DFT results

Crystal & System & Theory & Remark & Stable charge state at the VBM of amorphous InGa$_{3}$Zn$_{2}$O$_{8}$ [e] & Thermodynamically stable charge state for E$_{F}$ at the a-InGa$_{3}$Zn$_{2}$O$_{8}$ CBM [e] \\
\hline
near-interfacial O_i defect in an a-HfO$_{2}$/a-InGa$_{3}$Zn$_{2}$O$_{8}$ stack & 0.1 Å from interface 2 inside amorphous HfO$_{2}$, coordinated by 1 Hf + 2 O in the +2 charge state and by 2 Hf + 1 In in the -2 state & TASK & one site in one model; shallow levels aren't counted & 0.00 & -2 \\
N on O's site with added H near the interface of amorphous Al2O3 on amorphous InGa3Zn2O8 & 6.3 Å into the amorphous InGa3Zn2O8 from interface 1 & HSE06 & one site in one model; shallow levels aren't counted; the passivant doesn't stay bonded at the defect; includes a wider rearrangement of the stack; a more oxidized form may be more stable & 6 & 0.00 \\